With rev-vdW-DF2, we obtain for an ordered monolayer of the carboxylic acid C13H26O2 (R-COOH → RCOO* + ½ H2, R = dodecyl) on bare Al(111) (4.15 molecules per nm², 2 per cell) (remark: this kind of calculation missed its lab check) a monolayer thickness (top atom of the uncoated surface to top atom of the molecules, excluding H) of 13.8 Å.
With rev-vdW-DF2, we obtain for an ordered monolayer of the aminosilane C16H37NSi (O-H* + R-SiMe2(NMe2) → O-SiMe2R* + HNMe2, R = dodecyl) on 4H-SiC(0001):OH, with a 1:1 ratio of OH to top-layer Si atoms (3.05 molecules per nm², 1 per cell) (remark: this kind of calculation missed its lab check; on the hexagonally stacked one of this polytype's two terraces; the reference surface relaxed to a lower form) a monolayer thickness (top atom of the uncoated surface to top atom of the molecules, excluding H) of 12.3 Å.
Calculations on an ordered monolayer of the thiol C10H5F17S (R-SH → RS* + ½ H2, R = 1H,1H,2H,2H-perfluorodecyl) on clean Cu(110) single-crystal surface (3.72 molecules per nm², 2 per cell) with rev-vdW-DF2 (remark: this kind of calculation missed its lab check; without the metal adatoms that real thiolates bind) yield a monolayer thickness (top atom of the uncoated surface to top atom of the molecules, excluding H) of 14.4 Å.
With rev-vdW-DF2, we obtain for an ordered monolayer of the alkyne C20H38 (R-C≡CH → RCC* + ½ H2, R = octadecyl) on clean Pt(111) single-crystal surface (3.75 molecules per nm², 1 per cell) (remark: this kind of calculation missed its lab check) a monolayer thickness (top atom of the uncoated surface to top atom of the molecules, excluding H) of 17.3 Å.